rev-vdW-DF2 gives Me-amd adsorbed on Al-terminated Ni2Al3(10-11) (Me-amd: N,N'-dimethylacetamidinate) a nearest-neighbour N_ads–Al_surf distance of 1.95 angstrom, a longest carbon-nitrogen bond length in the adsorbate of 1.47 angstrom and a C–C bond distance in the adsorbate of 1.51 angstrom.